Simulation summary

With MACE-MPA-0 (machine-learned potential), we obtain for ordered Zn0.75Hg0.25S (space group P-43m) a ΔE_mix vs. F-43m ZnS and F-43m HgS of 19.68 meV per atom.